Calculated properties

Crystal & Space group & System & Method & Remark & Density of states within about 0.2 eV of the Fermi level [states/eV per atom] \\
\hline
PtRu₂Pd₃Si₃ & Amm2, #38 & - & PBEsol & - & 0.547 \\
Fe₅Mn₂ & R3̄m, #166 & +4.5% [0001] uniaxial strain & r²SCAN & doubtful & 1.762 \\